compound & system & theory & remark & total energy with respect to the AcBbA BcCaB configuration [meV per unit cell] & interlayer gap Δz between the interfacial atomic planes [Å] \\
\hline
bilayer of α-In2Se3 (fourfold side down) on α-In2Se3 (fourfold side up) in AcBbA AbBcA stacking & biaxial strain ε = +4%, site order: bottom to top, uppercase = anion & LDA & not checked against measurements & 114.32 & 3.791 \\